H-free a-SiO_xC_y with 9 at.% C (cell composition Si42C10O64), reaction Si-C + CH3OH → Si-OCH3 + H-C of one molecule with one Si-C bond, at one 2.05 Å Si–C bond selected for a low transition-state energy, attacked Si coordinated by 2 O and 2 C, leaving C by 4 Si at 100°, 101° and 113° to that bond / r2SCAN+rVV10 (remark: not checked against measurements; the glass is a bond-switching model) / relative energy ΔE of the reactant complex (free gas + empty glass = 0) -0.55 eV
the aqueous conversion of [Ce(C2F3O2)(H2O)8]²⁺ (tricapped trigonal prismatic, doublet, ligand bound by 1 carboxyl O) to [Ce(C2F3O2)(H2O)7]²⁺ (dodecahedral, doublet, ligand bound by 1 carboxyl O), balanced by liquid water; ligand, in any protonation state: trifluoroacetate / LC-ωPBE-D3(BJ)/SMD//B3LYP-D4 with no outer waters (remark: not checked against measurements) / standard Gibbs free energy change at 25 °C -12.1 kJ mol⁻¹